| Compound | Functional | Remark | Result |
|---|---|---|---|
| NbRu(101) (P4/mmm)/Th(111) (Fm3̄m) | r²SCAN+rVV10 | - | separation work 3.13 J m-2; shortest nearest-neighbour distance across the interface 2.72 Å; CPD 0.903 eV |
| Ba₃As₂O₈(011̄2) (R3̄m)/CaZrO₃(001) (Pnma) | r²SCAN+rVV10 | - | separation work 1.23 J m-2; shortest nearest-neighbour distance across the interface 2.35 Å; interfacial dipole shift -0.692 eV |
| P-6m2 MoC(10-10) on P-3m1 La2O3(0001) | r²SCAN+rVV10 | this method failed a lab check: work of separation | separation work 1.34 J m-2 |
| ThGe(100) (Fm3̄m)/NbN(100) (Fm3̄m) | r²SCAN+rVV10 | - | separation work 1.97 J m-2; shortest nearest-neighbour distance across the interface 2.43 Å; CPD 0.732 eV |